monoclinic La4SeS3Cl4 (Pm, no. 6) by LDA (remark: doubtful: it includes the strain energy of another functional's geometry) => ΔH_mix relative to LaSeCl (Pnma) and LaSCl (Pnma) 2.997 meV atom⁻¹